First-principles data

formula, symmetry, case, method, remark, result
adsorbate-free 4H-SiC(112̄0) surface, -, "N atom (bonded to 2 C and Hf, and to Si of the surface; one of 3 alike) of intact adsorbed Hf(NMe2)4, θ = 0.93 nm⁻²", PBEsol ΔSCF on r2SCAN+rVV10 geometries, "not checked against measurements; partly dissociated, with a bond stretched by over 18%", N 1s core-electron binding energy shift (ΔCEBE) relative to N coordinated by 2 C and one Hf in the free TDMAH molecule 2.00 eV
AlSb (F-43m) with Sn on 1.56% of the Al sites (2.7×10²⁰ cm⁻³), -, "periodic array of neutral dopants, at the undoped r2SCAN+rVV10 lattice, no spin-orbit coupling", TASK on r2SCAN geometries, not checked against measurements, "calculated mean height above the valence band edge of the majority-spin impurity band in the forbidden gap 1.64 eV; calculated lowest energy of the dopant-induced majority-spin band in the gap, referenced to the top of the valence band 1.37 eV; calculated height of the majority-spin in-gap dopant band top above the VB edge 1.71 eV; fractional occupancy f of the majority-spin impurity band within the gap 93 %; Sn character of the majority-spin in-gap impurity band 21 %; fraction of the majority-spin in-gap impurity band localized on the nearest neighbors of Sn 54 %"
zinc-blende GaP, F-43m, "O on P's site next to Zn on Ga's site, charge -1, spin 1/2, about Cs symmetry, nucleus: P with 4 Ga at 2.35 to 2.39 Å, 2.39 Å from the atom with the most spin", r2SCAN on HSE06 geometries, this charge is never the stable one; the isotropic part lacks core polarization, A_iso(³¹P) 93.8 MHz; ³¹P anisotropic hyperfine coupling constant b (A∥ = a + 2b) 13.9 MHz
"rutile SnO₂, clean (110) surface", -, "ordered monolayer of the carboxylic acid C12H22O2 (R-COOH → RCOO* + H*, R = undec-10-enyl, H* on a surface anion), surface density 4.66 molecules per nm², 2 in each cell", rev-vdW-DF2, "not checked against measurements; sensitive to the slab's thickness; not every molecule is bonded to the surface; protons moved, so the layer isn't quite the equation's product", "per-molecule reaction energy ΔE_r (from the uncoated surface and gaseous reactant, ΔE_r < 0 favorable) -2.59 eV; ΔE_rxn per unit area (vs uncoated surface + gas, negative if exothermic) -12.1 eV/nm²"
non-crystalline In-Ga oxide of metal composition In:Ga = 2:1, -, "O atom (bonded to 2 In and 1 Ga; 3.04 Å from the defect) at an O vacancy holding one H (charge -1; as H on metal; the missing O was bonded to 1 In and 2 Ga; nearest metals Ga at 1.8 Å, Ga at 2.0 Å, In at 2.4 Å, Ga at 2.8 Å and In at 3.1 Å)", r²SCAN, "such values missed their lab check; a learned potential made the glass; it may ionize in a larger cell; metals trap two of the electrons, and in HSE06 such forms are almost never as stable as charge +1; the sign means little, as η is near 1", C_Q(¹⁷O) 5.10 MHz; electric-field-gradient (EFG) asymmetry η 0.90
beta-Si₃N₄, P6₃/m, "substitutional phosphorus on the silicon site paired with oxygen at an interstitial site (P_Si–Oᵢ), total spin moment of 1 μB in the -2 charge state and 0 μB in the -3 charge state, with a metastable structure in the -2 charge state", DD-r2SCAN, it has rearranged away from the named sites; one charge is never the lowest (negative U), mass-weighted atomic displacement between the relaxed -2 and -3 charge states 1.81 amu^½ Å; maximum atomic displacement between charge states -2 and -3 0.29 Å
"initially bare Co(0001), after adsorbing 9.5 Cl per nm²", -, 0.63 nm² cell, r2SCAN+rVV10, this method missed its lab check on level shifts, work function Φ 5.35 eV; change in work function from the unmodified surface 0.28 eV
bare InP(110), -, "band of the antisymmetric C-H stretch of CH3 bonded to N (the lower in wavenumber of 2 such; one mode per cell) at the reacting site after the step SiMe3(NMe2) → SiMe3* + NMe2*, 1.5 nm² cell", rev-vdW-DF2, not checked against measurements; the product may have lower forms, IR band intensity per simulation cell (electric field along the surface normal) 61 km/mol
"hydroxylated wurtzite ZnO(0001), with 5.6 bridging OH per nm²", -, "reaction O-H* + O-Zn(OH)* → (O)2Zn* + H2O (condensation; following O-H* + ZnMe2 → O-ZnMe* + CH4 and then O-ZnMe* + H2O → O-Zn(OH)* + CH4; the grafted Zn is bonded to one O and one OH of the surface), 1.08 nm² cell", HSE06-D3(BJ)//r2SCAN+rVV10, not checked against measurements; the polar slab has an unscreened field, energy change of reaction to the separated products at the most favorable site identified 1.89 eV
lone Au adatom on 3% biaxially compressed Mo(110), -, -, transition-state theory on RPBE with r2SCAN+rVV10's prefactor, "not checked against measurements; only a scale, as the barrier is under 3 kT", per-path rate constant for hopping in the lowest-barrier direction at 400 °C 2.4e+10 s⁻¹
gaseous Si(nBu)Cl3, -, name: butyltrichlorosilane, binary-encounter-Bethe (BEB) theory on Hartree-Fock orbitals with an ωB97M-V threshold, this method missed its lab check, peak electron-impact TICS 21.6 Å²
β-Ga2O3, C2/m, "Ca on Ga's site next to Fe on Ga's site, charge -1, spin 5/2, on the Ga site with 6 O at a mean 2.00 Å and the Ga site with 6 O at a mean 2.00 Å, about C1 symmetry, nucleus: Ca with 6 O at 2.16 to 2.31 Å, part of the defect, 3.08 Å from the atom with the most spin", r2SCAN on HSE06 geometries, -, eQV_zz/h for ⁴³Ca -2.84 MHz; ∫(ρ↑ − ρ↓) dV over the atom's Voronoi cell 0.001 electrons
sodium interstitial in amorphous W₃₉Si₂₃N₃₈, -, "largest-void insertion with ionic relaxation, mean of the per-site values", r²SCAN, this method missed its lab check; a learned potential made the glass; the glass settled further at some sites; single hops understate the barrier to diffusion, "minimum migration energy for one hop 2.38 eV; solution energy at the saddle point of the lowest-barrier hop, relative to bulk Na 1.99 eV"
individual Mn atom on an uncovered GaAs(110) substrate, -, not reacted with the substrate, HSE06+D3(BJ)//r2SCAN+rVV10, the same calculation in r2SCAN+rVV10 missed its lab check, adsorption energy relative to the isolated gas-phase atom (positive = exothermic) 2.09 eV
alpha-quartz SiO₂, P3₂21, "substitutional cadmium on the silicon site (CdSi), charge +1, spin 3/2, about C1 symmetry, nucleus: O with 1 Si at 1.67 Å, with the most spin", r2SCAN on HSE06 geometries, "a lower, rearranged state exists; in a test radical the isotropic part was over 25% off the all-electron value", ¹⁷O isotropic hyperfine coupling constant -43.0 MHz; anisotropic ¹⁷O hyperfine coupling constant b (A∥ = a + 2b) -39.9 MHz
hydroxylated (001) surface of monoclinic HfO₂ with 7.6 bridging OH groups per nm², -, "Cl atom (in Cl2Hf; bonded to Hf, and to Hf of the surface; accepting an H bond from O) of the adsorbed product of the step O-H* + O-HfCl3* → (O)2HfCl2* + HCl (earlier: HfCl4 binds at O-H and loses Cl as HCl), θ = 0.95 nm⁻²", PBEsol ΔSCF on r2SCAN+rVV10 geometries, "its lab check passed, but had no case like this; the product may have lower forms", "Cl 2p3/2 binding energy (referenced to the vacuum level of the adsorbate-free surface, calibrated to one measured line) 204.06 eV"
reaction HfCp2* → Hf(cyclo[CCHCHCHCH])(Cp)* + H* on Si-terminated HfSi(210) (axes b < c < a), -, -, optB88-vdW//rev-vdW-DF2, this method puts whole depositions too far uphill, reaction energy with each species adsorbed separately -0.46 eV
hexagonal MoC, P6̄m2, substitutional bismuth on the molybdenum site (BiMo), optB86b-vdW on r2SCAN geometries, not checked against measurements, dissolution energy of Bi with elemental bulk Bi and Mo as reference states 7.57 eV
Sn migration along the fcc Ir Σ11 (113)[11̄0] symmetric tilt GB, -, -, RPBE, the same calculation in r2SCAN missed its lab check, energy of Sn in the substitutional position above its ground-state configuration there 0.00 eV; substitutional tin–iridium vacancy pair energy relative to the most stable tin state there 0.46 eV
alpha-Al₂O₃, -, "substitutional hafnium on the aluminum site paired with substitutional silicon on the aluminum site (HfAl–SiAl), charge +1, spin 1/2, about C3 symmetry, nucleus: O with 2 Al at 1.80 to 1.81 Å and 1 Hf at 2.04 Å, 2.39 Å from the atom with the most spin, mean of 3 alike", PBEsol on HSE06 geometries, this charge is never the stable one, ¹⁷O isotropic hyperfine coupling constant -55.0 MHz; anisotropic ¹⁷O hyperfine coupling constant b (A∥ = a + 2b) -16.6 MHz; ¹⁷O quadrupolar coupling constant C_Q -2.43 MHz; ∫(ρ↑ − ρ↓) dV over the atom's Voronoi cell 0.114 electrons
Ru(acac)3* → Ru(CH₃C(O)CHC(CH₂)O)(acac)2* + H* step on ruthenium (0001) bearing 3.1 adsorbed C₂H₅ per nm², -, "1.59 nm² cell, acac: acetylacetonate", RPBE//rev-vdW-DF2, any barrier to entering the layer is left out, "E_a,app (from the gas-phase reactant) 2.60 eV"
monoclinic ZrO2, P21/c, "C on O's site next to Hf on Zr's site, charge +1, spin 1/2, on the O site with 3 Zr at a mean 2.09 Å, about C1 symmetry, nucleus: Zr with 7 O at 2.07 to 2.25 Å, 3.06 Å from the atom with the most spin", PBEsol on HSE06 geometries, the isotropic part lacks core polarization, ⁹¹Zr anisotropic hyperfine coupling constant b (A∥ = a + 2b) -1.24 MHz
"amorphous mixed oxide of indium, gallium and zinc in the atomic proportions 2:1:3", -, "O atom (bonded to 2 In and 2 Zn; 3.35 Å from the defect) at an O vacancy (charge +2; the missing O was bonded to 3 In and 1 Zn; nearest metals In at 2.3 Å, In at 2.3 Å, In at 2.4 Å, Zn at 2.8 Å and Zn at 3.3 Å)", r²SCAN, such values missed their lab check; a learned potential made the glass, C_Q(¹⁷O) 2.89 MHz; electric-field-gradient (EFG) asymmetry η 0.72
N3≡Si• dangling bond near the Si₃N₄/GaN(11̄00) interface, -, "4.5 Å into the amorphous Si3N4 from interface 1, total charge 0, reaction: Si• + H2 → Si-H + H", r²SCAN, one path at one site in one model; not checked against measurements, reaction energy ΔE_r with non-interacting reactants and non-interacting products 0.82 eV